First-principles data

BN [F-43m], interstitial Ta; DD-RSH-CAM; d_min(Ta–N), q = +3 1.83 Å; d_min(Ta–B), q = -1 1.91 Å
Al7GaN8 [Cm], Ta on the Al site, atomically ordered alloy, substitution at the 4b Wyckoff site, 4 neighbouring N atoms, average site–N distance 1.89 Å; DD-RSH-CAM; d_min(Ta–N), q = -1 1.94 Å; Δr(Ta) from the lattice site, q = -1 0.32 Å; d_min(Ta–N), q = -2 1.87 Å; Δr(Ta) from the lattice site, q = -2 0.42 Å